Calculated properties

Co2RuInC [P4/mmm]; r2SCAN; ħω_p: 2.52 eV; rms band velocity at the Fermi level: 2.82 ×10⁵ m/s; figure of merit ρ0λ: 23.4 ×10⁻¹⁶ Ω m²; smallest intraband plasma frequency: 2.18 eV; Drude plasma energy (maximum over directions): 2.67 eV; ρλ product along the best axis: 20.6 ×10⁻¹⁶ Ω m²
Ba2Mo3As3 [P-6m2]; r2SCAN; ħω_p: 1.73 eV; rms band velocity at the Fermi level: 4.84 ×10⁵ m/s; figure of merit ρ0λ: 82.0 ×10⁻¹⁶ Ω m²; smallest intraband plasma frequency: 0.92 eV; Drude plasma energy (maximum over directions): 2.71 eV; ρλ product along the best axis: 35.7 ×10⁻¹⁶ Ω m²
YBi2O4Se [P4/mmm]; r2SCAN; ħω_p: 2.13 eV; rms band velocity at the Fermi level: 3.80 ×10⁵ m/s; figure of merit ρ0λ: 49.9 ×10⁻¹⁶ Ω m²; smallest intraband plasma frequency: 0.38 eV; Drude plasma energy (maximum over directions): 2.59 eV; ρλ product along the best axis: 33.9 ×10⁻¹⁶ Ω m²
Hf2CuIn [I4/mmm]; r2SCAN; ħω_p: 2.40 eV; rms band velocity at the Fermi level: 2.81 ×10⁵ m/s; figure of merit ρ0λ: 26.7 ×10⁻¹⁶ Ω m²; smallest intraband plasma frequency: 2.32 eV; Drude plasma energy (maximum over directions): 2.55 eV; ρλ product along the best axis: 23.2 ×10⁻¹⁶ Ω m²